* aqueous [Ga(C5H7O2)2(H2O)2]⁺, octahedral, singlet, ligand bound by 4 carbonyl O; ligand, in any protonation state: acetylacetonate: B3LYP-D4/C-PCM with no outer waters shortest bond length from Ga to the ligand's carbonyl O 1.936 Å, longest bond length from Ga to the ligand's carbonyl O 1.952 Å, distance between gallium and the coordinated water oxygen 2.080 Å